Relaxed structures from a DFT study of these cases:
- an O vacancy with added H near the interface of orthorhombic Hf0.5Zr0.5O2(100) on amorphous SiO2
- an O vacancy near the interface of orthorhombic Hf0.5Zr0.5O2(100) on amorphous SiO2

They can include metastable forms and reference structures, such as a clean host or a free molecule. Learned potentials proposed many of the starting structures, and made any amorphous part.

A periodic cell (HHf25O173Si37Zr25, charge +1, net moment 2 μB), relaxed in r2SCAN:
261
Lattice="11.3069 0 0 0.0483 11.343 0 0 0 25.8547" pbc="T T T"
O 11.155 10.151 0.037
O 2.855 5.884 0.101
O 6.73 0.909 0.235
O 4.94 7.532 0.176
O 7.254 8.723 0.201
O 9.292 1.738 0.266
O 0.326 6.647 0.277
O 2.413 10.793 0.347
O 4.852 3.946 0.427
Zr 9.105 3.962 0.918
Hf 1.079 4.852 0.947
Zr 2.398 1.701 0.954
Hf 3.519 9.167 1.007
Zr 4.621 5.712 1.236
Zr 11.264 8.464 1.155
Hf 8.198 7.244 1.331
Zr 6.818 10.511 1.307
Hf 10.437 0.482 1.443
Hf 5.89 2.61 1.387
O 8.792 10.613 1.748
O 4.23 1.418 1.783
O 10.916 3.535 1.814
O 6.574 6.051 1.828
O 1.828 8.3 1.849
O 7.684 3.141 2.435
O 5.248 9.917 2.372
O 0.915 0.924 2.475
O 2.022 3.236 2.475
O 8.883 5.443 2.533
O 9.873 7.761 2.506
O 3.184 5.412 2.605
O 4.131 7.732 2.583
O 11.007 10.077 2.715
O 7.452 8.605 2.849
O 6.439 0.844 2.857
O 0.696 5.983 2.886
O 5.292 3.856 3.021
O 2.951 10.556 3.006
O 9.773 1.479 3.122
Zr 4.503 0.318 3.602
Zr 0.254 2.694 3.617
Zr 7.062 4.926 3.618
Zr 2.408 7.174 3.565
Zr 9.246 9.524 3.685
Hf 5.617 8.416 3.868
Hf 3.449 3.927 4.002
Hf 10.297 6.133 3.952
Hf 1.211 10.74 4.003
Hf 7.945 1.643 4.079
O 5.806 6.363 4.405
O 3.547 1.86 4.481
O 10.349 4.103 4.491
O 1.248 8.65 4.481
O 8.166 10.935 4.563
O 9.607 7.92 4.993
O 5.101 10.165 4.989
O 0.515 1.137 5.064
O 7.297 3.39 5.067
O 2.783 5.667 5.084
O 1.692 3.417 5.231
O 8.477 5.66 5.156
O 3.938 7.939 5.198
O 10.746 10.22 5.42
O 7.032 8.618 5.465
O 6.349 1.082 5.601
O 4.707 4.093 5.742
O 0.209 6.38 5.654
O 2.535 10.986 5.663
O 9.252 1.893 5.767
Zr 4.623 6.194 6.232
Zr 2.3 1.689 6.28
Zr 9.146 3.924 6.284
Zr 0.103 8.424 6.253
Zr 6.927 10.548 6.261
Hf 8.172 7.259 6.484
Hf 3.655 9.547 6.525
Hf 1.428 5.021 6.626
Hf 10.386 0.515 6.726
Hf 5.875 2.716 6.749
O 6.485 6.143 7.037
O 11.015 3.899 7.145
O 1.937 8.464 7.091
O 4.114 1.615 7.218
O 8.616 10.915 7.311
O 9.851 7.909 7.601
O 5.358 10.203 7.64
O 0.868 1.04 7.664
O 7.659 3.312 7.701
O 3.193 5.582 7.672
O 8.857 5.598 7.779
O 4.339 7.893 7.779
O 2.064 3.34 7.967
O 7.434 8.619 7.984
O 0.814 6.266 8.238
O 10.909 10.223 8.164
O 2.973 10.593 8.337
O 5.306 3.982 8.424
O 6.357 1.231 8.49
O 9.798 1.803 8.454
Zr 2.571 7.393 8.824
Zr 0.224 2.851 8.942
Zr 7.026 5.176 8.865
Zr 8.997 9.613 8.937
Zr 4.496 0.426 8.954
Hf 10.302 6.405 9.099
Hf 5.703 8.683 9.215
Hf 3.543 4.034 9.333
Hf 1.18 10.698 9.338
Hf 7.997 1.942 9.45
O 5.788 6.593 9.641
O 1.339 8.67 9.74
O 10.402 4.358 9.797
O 3.768 2.034 10.01
O 0.587 1.201 10.216
O 2.831 5.81 10.239
O 9.884 8.192 10.184
O 8.712 11.329 10.188
O 7.488 3.76 10.304
O 8.518 6.067 10.317
O 7.381 8.951 10.427
O 5.298 10.461 10.39
O 4.035 8.208 10.46
O 1.74 3.489 10.634
H 5.616 1.624 10.784
O 0.163 6.445 10.872
O 2.715 11.099 10.988
O 11.288 10.292 11.079
O 4.748 4.341 11.201
O 6.462 1.586 11.257
O 9.26 2.319 11.257
Zr 4.588 6.428 11.445
Zr 9.11 4.38 11.464
Hf 10.218 0.585 11.589
Zr 2.372 1.649 11.551
Hf 8.434 7.705 11.661
Zr 0.395 8.359 11.689
Hf 1.395 5.223 11.773
Zr 7.075 10.681 11.85
O 6.536 6.679 12.104
Hf 3.782 9.716 12.17
O 2.199 8.538 12.274
O 10.967 4.084 12.483
O 0.511 1.544 12.733
Hf 5.794 3.218 12.72
O 3.037 6.037 12.81
O 9.912 8.536 12.825
O 3.906 1.625 12.91
O 8.979 6.042 12.937
O 7.312 8.829 13.133
O 4.741 7.989 13.16
O 5.305 10.755 13.247
O 9.49 11.087 13.229
O 7.462 4.189 13.307
Si 0.355 2.989 13.436
O 1.911 3.606 13.366
O 0.735 6.514 13.356
Si 6.282 7.636 13.445
O 6.224 1.71 13.926
Si 10.009 9.723 13.949
O 2.841 10.428 13.896
Si 4.887 0.803 14.009
O 4.505 4.05 13.992
Si 8.007 5.512 14.146
Si 2.155 6.635 14.123
O 0.321 9.631 14.165
Si 3.025 4.017 14.603
O 6.846 6.611 14.588
O 10.979 2.893 14.844
Si 1.854 9.546 14.802
O 2.369 8.001 14.905
O 2.481 5.425 15.178
O 9.089 9.482 15.238
O 8.804 5.176 15.498
O 4.393 0.874 15.567
O 2.718 2.831 15.651
O 0.099 0.469 15.921
Si 10.886 1.96 16.158
O 1.714 9.92 16.385
O 9.329 1.88 16.538
Si 3.89 2.106 16.51
O 9.723 7.396 16.63
O 4.948 3.334 16.728
Si 9.446 5.829 16.849
Si 9.249 8.933 16.751
Si 0.482 10.699 17.069
O 10.796 5.037 17.223
O 0.452 2.652 17.318
O 10.469 9.792 17.381
O 7.393 3.203 17.535
O 7.832 9.062 17.552
Si 8.622 2.273 17.933
O 3.424 1.627 17.986
Si 5.927 3.673 17.966
O 8.523 5.624 18.131
Si 11.075 3.792 18.23
O 5.994 5.241 18.399
O 0.805 0.072 18.467
O 8.116 0.928 18.653
O 9.708 3.114 18.817
Si 7.096 8.882 19.013
O 5.458 2.732 19.192
Si 7.324 5.835 19.164
O 5.465 8.951 19.175
Si 4.109 1.873 19.447
O 0.771 4.21 19.392
O 7.406 7.394 19.542
O 1.277 6.826 19.662
O 0.609 9.344 19.936
Si 0.334 10.921 19.926
Si 8.464 0.08 19.983
O 7.721 10.021 19.97
O 4.514 0.462 20.096
O 10.077 11.167 20.077
Si 1.205 5.378 20.39
O 3.072 8.639 20.42
O 7.514 4.986 20.521
Si 1.522 8.179 20.527
O 3.234 2.646 20.579
Si 4.676 8.701 20.595
O 2.667 5.122 21.006
O 1.015 0.363 21.119
O 8.059 0.97 21.244
O 5.096 4.325 21.329
O 5.182 7.348 21.332
Si 3.571 3.916 21.555
O 0.163 5.455 21.628
O 5.077 9.867 21.647
Si 4.642 0.079 21.672
Si 6.612 4.563 21.797
O 0.962 7.911 22.035
O 3.257 0.279 22.432
O 5.731 1.006 22.424
Si 7.226 1.606 22.436
O 7.226 3.211 22.405
Si 1.687 0.559 22.562
Si 0.406 6.569 22.784
O 6.538 5.748 22.899
Si 5.458 6.958 22.879
O 3.355 3.672 23.145
O 1.416 2.044 23.154
O 4.081 6.584 23.622
O 10.36 6.649 23.652
O 6.126 8.197 23.697
O 1.167 10.835 23.659
O 8.003 1.217 23.808
O 1.588 6.162 23.791
Si 2.503 2.751 24.165
Si 2.808 6.839 24.618
O 3.306 1.622 24.98
O 2.642 8.365 25.129
Si 10.172 6.299 25.236
Si 5.858 8.59 25.218
Si 1.097 10.989 25.248
Si 7.891 1.743 25.303
O 1.849 3.451 25.526
O 10.677 4.658 25.51
O 5.185 10.002 25.638
O 7.402 3.248 25.655
O 0.566 1.109 25.796
O 8.622 5.745 25.773
O 9.661 7.846 25.819

A periodic cell (HHf25O173Si37Zr25, charge -1), relaxed in r2SCAN:
261
Lattice="11.3069 0 0 0.0483 11.343 0 0 0 25.8547" pbc="T T T"
O 9.682 7.976 0
O 11.18 10.255 0.018
O 6.722 1.053 0.159
O 2.876 5.992 0.156
O 4.941 7.634 0.226
O 7.26 8.83 0.249
O 9.3 1.866 0.276
O 0.347 6.771 0.305
O 4.871 4.104 0.397
O 2.437 10.907 0.37
Zr 2.411 1.829 0.962
Zr 9.109 4.109 0.951
Hf 1.092 4.967 0.967
Hf 3.55 9.294 1.08
Zr 11.291 8.595 1.188
Zr 4.639 5.825 1.307
Zr 6.825 10.681 1.283
Hf 10.457 0.6 1.438
Hf 5.9 2.767 1.365
Hf 8.226 7.383 1.398
O 8.789 10.731 1.738
O 4.245 1.579 1.773
O 10.914 3.66 1.817
O 6.598 6.175 1.843
O 1.859 8.426 1.872
O 7.683 3.302 2.425
O 2.021 3.394 2.437
O 5.307 10.068 2.405
O 0.931 1.074 2.454
O 8.897 5.593 2.568
O 9.907 7.913 2.552
O 6.474 1.004 2.748
O 3.188 5.572 2.658
O 4.156 7.902 2.659
O 11.032 10.222 2.67
O 0.693 6.104 2.916
O 5.278 4.024 2.994
O 7.475 8.664 2.956
O 3 10.707 3.019
O 9.775 1.596 3.107
Zr 4.59 0.494 3.634
Zr 0.254 2.833 3.63
Zr 2.417 7.326 3.637
Zr 7.064 5.1 3.653
Zr 9.265 9.687 3.724
Hf 7.941 1.794 4.036
Hf 3.42 4.069 4.026
Hf 10.308 6.285 4.019
Hf 5.65 8.58 3.975
Hf 1.243 10.871 3.987
O 5.823 6.521 4.448
O 3.484 1.974 4.451
O 10.32 4.212 4.499
O 1.233 8.793 4.491
O 8.07 11.078 4.545
O 0.497 1.267 5.035
O 9.569 8.078 5.042
O 5.054 10.325 5.034
O 7.283 3.539 5.056
O 2.751 5.804 5.121
O 1.671 3.546 5.229
O 8.477 5.801 5.2
O 3.938 8.068 5.247
O 10.672 10.382 5.243
O 6.163 1.283 5.339
O 4.664 4.23 5.711
O 0.184 6.496 5.7
O 6.957 8.804 5.69
O 2.461 11.077 5.71
O 9.145 1.978 5.767
Zr 2.299 1.797 6.3
Zr 9.102 4.056 6.307
Zr 4.575 6.334 6.291
Zr 11.342 8.646 6.306
Zr 6.844 10.888 6.317
Hf 8.139 7.393 6.585
Hf 3.611 9.656 6.607
Hf 10.351 0.587 6.654
Hf 5.848 2.87 6.683
Hf 1.361 5.135 6.663
O 10.952 3.958 7.149
O 6.433 6.137 7.053
O 1.934 8.49 7.098
O 4.122 1.727 7.206
O 8.648 10.809 7.262
O 0.805 1.161 7.607
O 9.896 7.911 7.621
O 7.62 3.424 7.719
O 3.155 5.648 7.696
O 5.338 10.232 7.652
O 11.1 10.213 7.746
O 8.796 5.653 7.831
O 1.996 3.394 7.942
O 4.302 7.974 7.854
O 6.501 1.18 7.981
O 0.762 6.245 8.345
O 7.464 8.295 8.329
O 9.748 1.753 8.434
O 5.237 3.955 8.43
O 3.021 10.806 8.373
Zr 6.944 5.251 8.903
Zr 2.518 7.435 8.875
Zr 4.741 0.595 8.992
Zr 0.171 2.898 8.956
Zr 8.822 9.792 9.112
Hf 1.151 10.834 9.119
Hf 10.21 6.463 9.159
H 7.055 10.507 9.206
Hf 3.427 4.037 9.349
Hf 5.725 8.777 9.281
Hf 7.928 1.952 9.367
O 1.208 8.78 9.62
O 5.697 6.625 9.677
O 10.313 4.371 9.819
O 3.539 1.959 9.988
O 0.583 1.227 10.124
O 9.619 8.155 10.246
O 2.736 5.823 10.257
O 10.631 10.395 10.335
O 7.286 3.726 10.425
O 8.424 5.99 10.395
O 4.976 10.453 10.423
O 3.894 8.195 10.514
O 6.232 1.435 10.634
O 1.603 3.55 10.632
O 7.193 9.031 10.882
O 0.028 6.575 11.004
O 9.152 2.239 11.135
O 4.66 4.298 11.064
O 2.186 10.854 11.127
Zr 4.476 6.419 11.433
Zr 0.159 8.711 11.42
Zr 2.168 1.556 11.511
Zr 9.055 4.301 11.483
Hf 10.022 0.451 11.643
Zr 6.753 10.996 11.698
Hf 1.246 5.296 11.844
Hf 8.303 7.566 11.836
Hf 5.915 3.069 12.123
O 6.424 6.427 12.135
Hf 3.406 9.568 12.22
O 1.867 8.283 12.259
O 10.877 4.029 12.522
O 0.294 1.523 12.633
O 8.48 11.171 12.576
O 3.023 5.842 12.831
O 9.938 8.198 12.897
O 10.994 10.364 12.934
O 3.488 1.011 12.951
O 8.808 5.832 13.006
O 4.644 7.787 13.147
O 5.193 10.403 13.144
O 6.084 1.302 13.158
O 1.91 3.329 13.279
O 7.444 3.849 13.252
Si 0.3 2.916 13.42
Si 6.136 7.303 13.537
O 7.314 8.361 13.486
O 4.554 3.462 13.603
Si 4.794 0.52 13.797
O 0.812 5.909 13.771
Si 10.375 9.314 14.011
Si 7.822 5.196 14.149
O 2.743 9.922 14.119
Si 2.294 6.177 14.311
Si 3.173 3.564 14.389
O 6.518 6.102 14.607
O 0.346 8.776 14.827
O 11.059 2.735 14.884
Si 1.929 8.992 15.132
O 9.237 9.624 15.128
O 2.898 4.942 15.182
O 2.577 7.5 15.169
O 4.75 0.705 15.425
O 2.858 2.403 15.485
O 8.693 5.006 15.498
O 0.377 0.318 15.966
Si 11.08 1.791 16.191
Si 4.095 1.868 16.371
O 9.55 7.368 16.453
O 9.524 1.599 16.596
O 5.06 3.182 16.552
Si 9.258 8.962 16.62
Si 9.424 5.782 16.727
O 1.853 9.604 16.662
O 10.817 5.016 17.055
Si 0.598 10.512 17.123
O 0.56 2.635 17.326
O 7.505 3.092 17.331
O 7.835 9.162 17.433
O 10.504 9.693 17.383
Si 6.045 3.596 17.764
O 3.663 1.432 17.881
Si 8.71 2.182 17.858
Si 11.099 3.817 18.123
O 8.649 5.585 18.118
O 6.106 5.172 18.167
O 0.907 11.333 18.492
O 8.086 0.947 18.679
O 9.747 3.104 18.712
Si 7.109 8.925 18.894
Si 7.354 5.821 19.017
O 5.571 2.753 19.06
O 5.491 9.062 19.177
Si 4.254 1.859 19.347
O 0.687 4.334 19.337
O 7.342 7.393 19.311
O 1.306 6.905 19.688
O 7.814 9.967 19.912
Si 8.47 0.072 19.977
Si 0.344 10.954 19.959
O 4.702 0.529 20.123
O 0.576 9.376 20.068
O 10.095 11.258 20.066
O 3.305 2.664 20.404
O 7.486 5.067 20.433
Si 1.181 5.44 20.373
O 3.107 8.735 20.415
Si 1.571 8.24 20.575
Si 4.717 8.794 20.603
O 2.646 5.101 20.934
O 1.01 0.441 21.129
O 5.094 4.365 21.216
O 8.01 0.89 21.268
O 5.214 7.441 21.347
Si 3.582 3.908 21.446
Si 4.697 0.162 21.706
Si 6.598 4.619 21.705
O 0.19 5.53 21.654
O 5.101 9.94 21.689
O 1.084 7.943 22.096
O 7.242 3.259 22.266
O 3.273 0.4 22.37
Si 7.251 1.662 22.431
O 5.752 1.071 22.524
Si 1.702 0.65 22.561
O 6.516 5.772 22.841
Si 0.464 6.621 22.832
Si 5.473 7.017 22.897
O 3.388 3.668 23.04
O 1.409 2.134 23.139
O 4.094 6.663 23.644
O 10.409 6.767 23.679
O 6.168 8.22 23.749
O 1.227 10.921 23.667
O 8.085 1.383 23.79
O 1.627 6.197 23.849
Si 2.513 2.845 24.141
Si 2.834 6.934 24.668
O 3.307 1.716 24.961
O 2.666 8.465 25.152
Si 7.918 1.892 25.292
Si 10.194 6.432 25.272
Si 5.873 8.668 25.26
Si 1.133 11.091 25.26
O 1.872 3.576 25.489
O 10.687 4.787 25.524
O 7.43 3.396 25.637
O 5.2 10.094 25.636
O 0.585 1.216 25.777
O 8.64 5.887 25.805

A periodic cell (HHf25O173Si37Zr25, charge +3), relaxed in r2SCAN:
261
Lattice="11.3069 0 0 0.0483 11.343 0 0 0 25.8547" pbc="T T T"
O 9.699 7.957 0.002
O 11.187 10.257 0.046
O 2.863 5.982 0.101
O 6.727 1.056 0.165
O 4.931 7.652 0.237
O 9.297 1.876 0.295
O 0.352 6.764 0.314
O 7.264 8.824 0.252
O 2.462 10.926 0.332
O 4.862 4.121 0.401
Zr 2.389 1.825 0.996
Zr 9.102 4.09 0.964
Hf 1.093 4.973 1.022
Hf 3.593 9.35 1.136
Zr 11.307 8.595 1.197
Zr 4.646 5.85 1.294
Zr 6.838 10.684 1.267
Hf 10.452 0.595 1.437
Hf 5.899 2.761 1.352
Hf 8.223 7.376 1.397
O 8.797 10.721 1.741
O 4.237 1.577 1.781
O 10.918 3.667 1.841
O 6.596 6.17 1.847
O 1.884 8.432 1.858
O 7.674 3.298 2.438
O 5.32 10.065 2.41
O 0.931 1.062 2.472
O 2.015 3.373 2.465
O 9.909 7.907 2.549
O 3.147 5.556 2.602
O 8.891 5.586 2.582
O 6.471 1.01 2.747
O 4.169 7.881 2.67
O 11.038 10.212 2.688
O 0.686 6.115 2.924
O 5.271 4.029 2.995
O 7.484 8.646 2.966
O 3.009 10.687 2.989
O 9.781 1.597 3.118
Zr 4.607 0.496 3.635
Zr 0.244 2.825 3.646
Zr 2.431 7.303 3.63
Zr 7.056 5.09 3.653
Zr 9.267 9.676 3.721
Hf 7.943 1.793 4.03
Hf 3.424 4.057 4.008
Hf 10.292 6.287 4.015
Hf 5.658 8.565 3.973
Hf 1.252 10.866 3.987
O 3.49 1.965 4.457
O 10.33 4.223 4.524
O 5.819 6.508 4.464
O 1.246 8.774 4.478
O 8.082 11.078 4.53
O 5.062 10.318 5.04
O 0.507 1.258 5.054
O 7.29 3.535 5.073
O 2.76 5.787 5.102
O 9.57 8.068 5.052
O 1.678 3.531 5.243
O 8.467 5.805 5.21
O 6.172 1.274 5.34
O 3.937 8.062 5.263
O 10.715 10.362 5.268
O 4.675 4.221 5.715
O 0.192 6.499 5.71
O 6.958 8.791 5.675
O 2.48 11.058 5.709
O 9.167 1.992 5.769
Zr 2.313 1.782 6.303
Zr 9.111 4.064 6.302
Zr 4.574 6.321 6.286
Zr 0.09 8.606 6.257
Zr 6.852 10.87 6.295
Hf 10.369 0.611 6.624
Hf 8.114 7.392 6.576
Hf 3.653 9.658 6.619
Hf 5.851 2.863 6.671
Hf 1.367 5.108 6.66
O 6.433 6.194 7.097
O 1.935 8.531 7.122
O 4.145 1.708 7.201
O 10.95 3.947 7.18
O 8.683 10.806 7.185
O 0.829 1.11 7.636
O 9.89 7.941 7.636
O 7.635 3.409 7.742
O 3.145 5.639 7.694
O 5.409 10.215 7.69
O 8.786 5.672 7.836
O 11.061 10.182 7.814
O 4.283 7.96 7.862
O 6.538 1.135 7.999
O 1.999 3.37 7.951
O 0.759 6.252 8.34
O 7.51 8.531 8.303
O 9.757 1.698 8.448
O 5.247 3.938 8.428
O 3.06 10.799 8.386
Zr 9.255 9.646 8.825
Zr 6.943 5.217 8.921
Zr 2.506 7.421 8.885
Zr 4.756 0.613 8.987
Zr 0.181 2.868 8.973
Hf 10.228 6.376 9.181
Hf 1.218 10.832 9.158
Hf 7.923 1.969 9.339
Hf 5.694 8.698 9.287
Hf 3.433 4.027 9.359
O 1.196 8.782 9.649
O 5.707 6.615 9.676
O 10.307 4.338 9.825
H 8.207 11.281 9.759
O 3.559 1.954 10.006
O 0.582 1.198 10.183
O 9.633 8.116 10.216
O 2.737 5.81 10.262
O 5.115 10.436 10.33
O 10.607 10.402 10.333
O 7.301 3.693 10.428
O 8.418 5.959 10.402
O 3.881 8.189 10.532
O 1.614 3.53 10.635
O 6.272 1.382 10.66
O 7.112 9.012 10.855
O 11.332 6.544 11.021
O 9.183 2.175 11.114
O 4.68 4.29 11.066
O 2.237 10.849 11.133
Zr 0.123 8.671 11.441
Zr 2.21 1.571 11.549
Zr 9.046 4.274 11.518
Zr 4.463 6.395 11.456
Hf 10.171 0.482 11.692
Hf 8.265 7.568 11.799
Zr 6.67 10.915 11.783
Hf 1.256 5.269 11.871
O 6.406 6.455 12.137
Hf 5.918 3.037 12.158
O 1.838 8.235 12.27
Hf 3.366 9.519 12.298
O 8.51 11.13 12.345
O 10.886 3.994 12.514
O 0.358 1.507 12.706
O 3.022 5.845 12.853
O 9.885 8.207 12.872
O 3.494 1.016 12.986
O 8.795 5.842 12.987
O 10.99 10.337 12.955
O 6.093 1.263 13.2
O 7.444 3.862 13.239
O 4.617 7.8 13.158
O 5.146 10.398 13.181
O 1.927 3.343 13.29
O 7.264 8.437 13.428
Si 0.321 2.926 13.468
Si 6.12 7.333 13.543
O 4.561 3.444 13.607
O 0.813 5.878 13.789
Si 4.783 0.529 13.862
Si 10.335 9.285 14.031
O 2.654 9.88 14.133
Si 7.829 5.212 14.16
Si 3.191 3.544 14.426
Si 2.293 6.153 14.351
O 6.539 6.15 14.603
O 0.301 8.706 14.815
O 11.03 2.751 14.899
O 9.189 9.616 15.116
O 2.921 4.928 15.203
O 2.555 7.483 15.198
Si 1.863 8.951 15.19
O 4.723 0.677 15.475
O 2.849 2.373 15.489
O 8.695 5.006 15.493
O 0.342 0.319 15.952
Si 11.05 1.793 16.208
Si 4.064 1.851 16.426
O 9.514 7.376 16.439
O 9.496 1.608 16.595
O 5.03 3.161 16.57
Si 9.206 8.965 16.63
Si 9.411 5.79 16.739
O 1.783 9.596 16.684
O 10.805 5.031 17.057
Si 0.538 10.535 17.137
O 0.55 2.641 17.319
O 7.477 3.085 17.35
O 7.783 9.165 17.42
O 10.449 9.711 17.374
Si 6.017 3.586 17.787
O 3.618 1.422 17.924
Si 8.694 2.187 17.872
Si 11.091 3.824 18.121
O 8.618 5.595 18.115
O 6.072 5.165 18.169
O 0.796 0.029 18.488
O 8.1 0.937 18.689
O 9.737 3.118 18.707
Si 7.084 8.937 18.899
Si 7.317 5.823 19.013
O 5.534 2.749 19.083
O 5.475 9.11 19.189
O 0.706 4.334 19.316
O 7.295 7.396 19.295
Si 4.216 1.864 19.387
O 1.29 6.924 19.658
O 7.834 9.952 19.907
Si 8.466 0.067 19.993
O 0.572 9.394 20.037
Si 0.33 10.973 19.968
O 10.092 11.281 20.147
O 4.657 0.543 20.181
Si 1.176 5.458 20.337
O 3.264 2.683 20.433
O 7.464 5.072 20.43
O 3.096 8.746 20.427
Si 1.559 8.254 20.547
Si 4.704 8.824 20.608
O 2.639 5.149 20.927
O 1.058 0.436 21.121
O 7.961 0.88 21.269
O 5.078 4.368 21.251
O 5.22 7.46 21.332
Si 3.556 3.944 21.439
O 0.167 5.535 21.612
Si 6.593 4.618 21.707
O 5.075 9.945 21.727
Si 4.693 0.172 21.758
O 1.058 7.958 22.074
O 7.236 3.265 22.285
Si 7.241 1.668 22.436
O 3.284 0.425 22.471
Si 1.702 0.633 22.566
O 5.746 1.076 22.583
O 6.519 5.781 22.845
Si 0.435 6.627 22.775
Si 5.492 7.032 22.866
O 3.32 3.726 23.043
O 1.388 2.098 23.199
O 4.096 6.695 23.617
O 10.397 6.751 23.663
O 1.206 10.896 23.667
O 8.102 1.394 23.791
O 1.6 6.199 23.807
O 6.172 8.225 23.752
Si 2.484 2.876 24.127
Si 2.819 6.912 24.593
O 3.359 1.819 24.999
Si 10.2 6.418 25.239
O 2.63 8.417 25.191
Si 1.123 11.09 25.249
Si 7.922 1.896 25.282
Si 5.874 8.668 25.253
O 1.839 3.58 25.509
O 10.704 4.783 25.547
O 7.422 3.395 25.661
O 5.199 10.094 25.653
O 0.592 1.216 25.792
O 8.661 5.871 25.813
